First-principles data

r²SCAN on HSE06 geometries run on wurtzite GaN (P63mc), Cd on Ga's site next to P on N's site, charge 0, spin 1/2, about Cs symmetry, nucleus: Ga with 3 N at 1.92 to 1.93 Å and 1 P at 2.23 Å, 2.23 Å from the atom with the most spin finished: ⁶⁹Ga quadrupole coupling constant = 12.1 MHz, spin-up minus spin-down electron count in the atom's Voronoi cell = 0.004 electrons